Computed values

GGA-PBEsol predicts that PbCdSn2Te4 [Imma] has a density of states within about 0.4 eV of the Fermi energy of 0.230 states/eV per atom.
GGA-PBEsol predicts that Au5BiO5 [C2/m] has a density of states within about 0.4 eV of the Fermi energy of 0.407 states/eV per atom.
HSE predicts that LaIn2O4 [Cmcm] has a density of states within about 0.4 eV of the Fermi energy of 0.169 states/eV per atom.
r2SCAN+SOC gives ZrSc5Ru8In2 [P2/m] a density of states within about 0.4 eV of the Fermi energy of 0.749 states/eV per atom.
vdW-DF-cx gives TaTi4S6Se4 [P3m1] (at the lattice parameters of TaSn4S6Se4) a density of states within about 0.4 eV of the Fermi energy of 0.559 states/eV per atom.
GGA-PBEsol predicts that Co2Cu2In2BiSb [P1] (P1 order with 50% unlike pairs) has a density of states within about 0.4 eV of the Fermi energy of 0.602 states/eV per atom and a ΔE relative to the Pm configuration of -4.107 meV per atom.
r²SCAN predicts that Y3Cu3AlIn2 [Ama2] has a density of states within about 0.4 eV of the Fermi energy of 0.485 states/eV per atom and a ΔE relative to the Amm2 ordered structure (67% unlike pairs) of 5.075 meV per atom.
TASK gives Mg2AgO6I [R3] (R3 ordering, 62% unlike pairs) a density of states within about 0.4 eV of the Fermi energy of 0.213 states/eV per atom.
r²SCAN gives TaTiW2Si4C8 [Cm] a density of states within about 0.4 eV of the Fermi energy of 0.314 states/eV per atom.
r²SCAN gives Ag9InSn2 [P-6m2] a density of states within about 0.4 eV of the Fermi energy of 0.293 states/eV per atom.
DFT-LDA gives Sc8AsPBi6 [Immm] (+0.5% biaxial strain in the (100) plane) a density of states within about 0.4 eV of the Fermi energy of 0.287 states/eV per atom.
N12 gives ZrNbPd12Sb2 [I4/mmm] (uniaxial strain ∥ [100]: +1.6%) a density of states within about 0.4 eV of the Fermi energy of 0.513 states/eV per atom.
GGA-PBEsol predicts that LiMoPO [Pmma] has a density of states within about 0.4 eV of the Fermi energy of 0.584 states/eV per atom.
r²SCAN predicts that TaNbC2 [P2/m] (P2/m order) has a density of states within about 0.4 eV of the Fermi energy of 0.322 states/eV per atom.
rMS-RPBEl gives Ti3Te4 [P6_3/m] (at the lattice parameters of Sb3Te4) a density of states within about 0.4 eV of the Fermi energy of 1.162 states/eV per atom.
BEEF-vdW gives TiNb3Co7Cu [R3m] a density of states within about 0.4 eV of the Fermi energy of 1.429 states/eV per atom.
optB88-vdW gives Ga2NP [Cm] a density of states within about 0.4 eV of the Fermi energy of 0.030 states/eV per atom.
r2SCAN+rVV10 gives Nb3SnS6 [P6_322] a density of states within about 0.4 eV of the Fermi energy of 0.324 states/eV per atom.
TASK predicts that ScNbN2 [P-6m2] has a density of states within about 0.4 eV of the Fermi energy of 0.167 states/eV per atom.
GGA-PBEsol predicts that InGaB2As4 [P1] (on the lattice of InGaB2P4) has a density of states within about 0.4 eV of the Fermi energy of 0.062 states/eV per atom.
DFT-LDA predicts that CaCu2Zn3O6 [P31m] has a density of states within about 0.4 eV of the Fermi energy of 0.510 states/eV per atom, a degree of spin polarisation around E_F of -32.48 % and a largest single-site spin moment (m_max) of 0.580 μ_B.
SCAN predicts that Sc6AlGaO [P42/mmc] has a density of states within about 0.4 eV of the Fermi energy of 0.962 states/eV per atom.
r²SCAN predicts that SnMoO4 [I4_1md] has a density of states within about 0.4 eV of the Fermi energy of 0.157 states/eV per atom, a degree of spin polarisation around E_F of 99.40 % and a largest single-site spin moment (m_max) of 1.774 μ_B.
AM05 gives Ti3MoRh2 [P-3m1] a density of states within about 0.4 eV of the Fermi energy of 0.557 states/eV per atom.